DFT results

[LAK on r2SCAN geometries] InGaZnO₄ (amorphous), O atom (bonded to 2 In and 1 Ga; to 2 In, 1 Ga and 1 Zn without the defect; 2.95 Å from the defect) at an O vacancy (charge 0; the missing O was bonded to 2 Ga and 1 Zn; nearest metals Ga at 1.1 Å, Zn at 2.1 Å, Ga at 2.8 Å, Ga at 3.0 Å and Ga at 3.2 Å) (remark: such values missed their lab check; a learned potential made the glass): ¹⁷O quadrupole coupling C_Q (eQV_zz/h) = 3.19 MHz